SrB2Se4 (I422) by derived from G0W0 with the Bethe-Salpeter equation (from r2SCAN) and from G0W0@r2SCAN => S1 exciton binding energy normalized to the lowest direct G₀W₀ bandgap 5.5 %